First-principles data

## TaNiTe2 (Pmna), neutral Ta interstitial, 32-atom cell
DFT (PBEsol) results
N(E) within ~0.4 eV of EF: 0.463 states/eV per atom

## Sc5SiS5 (C2/m), (100) surface plane, 5.5 Å thick
r2SCAN+D3(BJ) results
electron work function: 3.89 eV

## Ca3PtGa3Sn2 (P-62m), (10-10) surface, 12.5 Å film
r2SCAN meta-GGA results
average nearest-neighbour interatomic distance: 2.815 Å
separation of the film's two opposite outermost atomic planes: 11.22 Å
shortest interatomic distance d_min: 2.666 Å

## Ca2BiF (P21/c), (001) surface plane, 6.9 Å thick
HISS results
electron affinity (EA): 2.20 eV

## Ba3AlSn2O9 (P-3m1), neutral aluminum self-interstitial (Al_i), 30-atom supercell
r2SCAN meta-GGA results
N(E) within ~0.4 eV of EF: 0.048 states/eV per atom

## UAu2 (P6/mmm), (10-10) surface plane, 8.3 Å thick
GAM results
remark: not the ground state; doubtful: it includes the strain energy of another functional's geometry
surface energy σ: 0.76 J/m^2

## NbMoCr2C2 (P4mm), (110) surface plane, 6.5 Å thick
r2SCAN meta-GGA results
surface energy σ: 1.88 J/m^2

## W2V2S5Te3 (P3m1), neutral interstitial copper atom (Cu_i), 36-atom supercell
rVV10 results
N(E) within ~0.4 eV of EF: 0.412 states/eV per atom
spin polarization near the Fermi level: -21.33 %
total spin magnetic moment of the cell: 3.445 μB
largest single-site spin moment (m_max): 0.627 μB

## ScRhNiZn (F-43m), neutral zinc-on-scandium antisite (Zn_Sc), 32-atom cell, μi = μi(pure element)
PET-MAD-S 1.6 (machine-learned potential) results
formation enthalpy: 1.04 eV

## Sr6RhPt (P-31c)
rev-vdW-DF2 results
N(E) within ~0.4 eV of EF: 0.629 states/eV per atom

## Ti2Sn (P63/mmc), calcium substitutional on tin (Ca_Sn), sublattice concentration 1/12
SOGGA11 results
remark: doubtful: it includes the strain energy of another functional's geometry
substitution energy: 3.90 eV

## Zr2Ti2CuAg (Pm)
DFT (PBEsol) results
cell volume per atom: 17.7 A^3/atom

## TiNb5Co3Ni3 (Imm2)
BEEF-vdW results
remark: doubtful: it includes the strain energy of another functional's geometry
energy relative to the composition-weighted average of TiNb5Co6 and TiNb5Ni6 in their Immm forms: 7.002 meV per atom

## VW (Fd-3m), (001) surface, 12.2 Å film
r2SCAN meta-GGA results
surface energy σ: 3.45 J/m^2

## Y2S2Se (Immm), arsenic substitutional on sulfur (As_S), sublattice concentration 1/14
DFT (PBEsol) results
total spin magnetic moment of the cell: 1 μB
largest single-site spin moment (m_max): 0.432 μB

## CaLaSe2 (P4/mmm), K substituting for La, 25% K
HSE06 hybrid DFT results
N(E) within ~0.4 eV of EF: 0.239 states/eV per atom

## ZrVO4 (P2/c), neutral interstitial hydrogen atom (H_i), 24-atom cell, μi = μi(pure element)
r2SCAN+D3(BJ)-ATM results
remark: doubtful: it includes the strain energy of another functional's geometry
formation enthalpy: 0.44 eV

## Pb5SnSe6 (Amm2), sheet, 1 layer
r2SCAN+rVV10 results
average nearest-neighbour interatomic distance: 2.775 Å
height difference Δz between the highest and lowest atoms: 2.833 Å
a: 4.350 Å
b lattice parameter: 13.04 Å

## In2Ga3AlSb6 (Pm), neutral antimony self-interstitial (Sb_i), 24-atom supercell
r2SCAN+SOC results
calculated energy separation between the highest filled and lowest empty states: 0.000 eV

## NbNi4Al (F-43m)
r2SCAN+rVV10 results
N(E) within ~0.4 eV of EF: 0.852 states/eV per atom

## SrMgIn3 (I-4m2), (100) surface plane, 7.0 Å thick
HSE06 hybrid DFT results
calculated band gap: 0.00 eV

## Ir4BiAs3S4 (R3)
PET-OMAD-S (machine-learned potential) results
shear modulus (VRH average): 95.05 GPa
VRH Young's modulus: 237.6 GPa
largest normal-mode wavenumber at the simulation cell's Brillouin-zone center: 392.0 cm⁻¹
energy relative to the composition-weighted average of IrBiS and IrAsS in their P213 forms: 42.41 meV per atom
νH: 0.250
polycrystalline longitudinal sound velocity: 5.119 km s⁻¹

## Mg3Zn8Ga (Cm), neutral interstitial boron atom (B_i), 36-atom cell, μi = μi(pure element)
PET-MAD-S 1.6 (machine-learned potential) results
formation enthalpy: 1.57 eV

## InAl4AsSb4 (R3m)
DFT-LDA results
remark: doubtful: it includes the strain energy of another functional's geometry
ΔHf: -0.19 eV per atom

## SnGe3SeSTe2 (Pm)
evGW0@r2SCAN results
remark: doubtful: the k-points may have missed a band edge, or a crossing of bands
calculated band gap: 0.28 eV

## CuGeAsS (R3m)
DFT (PBEsol) results
single-crystal elastic constant C33: 158.0 GPa
single-crystal elastic constant C44: 30.34 GPa
νH: 0.301
polycrystalline longitudinal sound velocity: 4.966 km s⁻¹
vt (polycrystal): 2.649 km s⁻¹
elastic-constant Debye temperature TD: 326.1 K

## LuH2O2Cl (P21/m)
HSE06 hybrid DFT results
calculated minimum direct band gap: 6.408 eV

## FeRhNi2 (I4/mmm), (100) surface plane, 7.1 Å thick
HSE06 hybrid DFT results
N(E) within ~0.2 eV of EF: 0.286 states/eV per atom
spin polarization near the Fermi level: -23.57 %
largest single-site spin moment (m_max): 3.534 μB

## ordered Cu2Te0.5Se2.5 (Pmmn), arsenic substitutional on selenium (As_Se) (next to 4 Cu), sublattice concentration 1/20
PET-MAD-S 1.6 (machine-learned potential) results
substitution energy: 0.97 eV

## TiAl2 (Pmmn)
TM results
N(E) within ~0.2 eV of EF: 0.690 states/eV per atom

## iron monoaluminide (FeAl) (Pm-3m), niobium substitutional on iron (Nb_Fe), sublattice concentration 1/16
rMS-RPBEl results
remark: doubtful
N(E) within ~0.4 eV of EF: 0.488 states/eV per atom
spin polarization near the Fermi level: -20.03 %
total spin magnetic moment of the cell: 17.97 μB
largest single-site spin moment (m_max): 2.168 μB

## CdZn4S4Se (I-4m2)
DFT (PBEsol) results
elastic-constant Debye temperature TD: 302.5 K